Q: What does hybrid DFT (HSE06) give for three-coordinate oxygen vacancy neighboring zirconium and aluminum in the polar HfO2 polymorph at a relative chemical potential Δμ(O) of −4.4 eV (remark: Fermi level 2 eV below the conduction edge)?
A: The ΔEf is 2.84 eV.